Calculated properties

r2SCAN gives GaAs (F-43m) (in shear on (111) along [1-10], other stresses relaxed) a bond distance r_Ga–As (bond with the largest elongation, shear strain 17.5%) of 2.488 Å, a bond distance r_Ga–As (bond with the largest elongation, shear strain 21%) of 2.502 Å, a bond distance r_Ga–As (bond with the largest elongation, shear strain 24.5%) of 2.516 Å, a bond distance r_Ga–As (bond with the largest elongation, shear strain 28%) of 2.531 Å, a bond distance r_Ga–As (bond with the largest elongation, shear strain 31.5%) of 2.546 Å and a bond distance r_Ga–As (bond with the largest elongation, shear strain 35%) of 2.562 Å.